Calculations on CsLi2(OH)3 in P21/m with DFT-r2SCAN yield a calculated minimum direct band gap of 5.12 eV.

Calculations on KIr2B2 in I4/mmm with DFT-r2SCAN yield a magnetic moment per atom of 0.0 μB/atom.